Simulation summary

| compound | case | method | remark | ⁶³Cu principal hyperfine coupling constant (smallest in magnitude) [MHz] | intermediate-magnitude principal value of the ⁶³Cu hyperfine tensor [MHz] | largest-magnitude principal value of the ⁶³Cu hyperfine tensor [MHz] | ⁶³Cu Fermi contact term due to core polarisation [MHz] |
|---|---|---|---|---|---|---|---|
| monoclinic HfO2 | complex of a Cu interstitial defect and Sr on the Hf site, charge 0, spin 1/2, about C1 symmetry, nucleus: Cu with 4 O at 1.90 to 1.93 Å and 2 Hf at 2.55 Å, part of the defect and with the most spin | HSE06 | transition-metal guests' couplings missed their lab check; much of the isotropic part may be the PAW potential's error; the orbital term is left out, and may be large | -122 | -124 | -889 | -191 |